{"formula": "the reaction CHCHC(O)CCHC* → CCHC(O)CCHC* + H* on Mo(110)", "xc": "rev-vdW-DF2", "remark": "this method missed its lab check", "activation barrier from the adsorbed reactant [eV]": 0.88}
{"formula": "reaction CH3C(CH3)CHC(CH3)CH3* → Hdmpd* + H* on Ru(0001)", "case": "Hdmpd: 2,4-dimethyl-1,3-pentadiene", "xc": "RPBE//rev-vdW-DF2", "activation barrier from the adsorbed reactant [eV]": 0.50}